crystal & symmetry & method & volume [Å³/atom] \\
\hline
LaRu2SiP & I4mm, tetragonal & PET-OMat-S (machine-learned potential) & 18 \\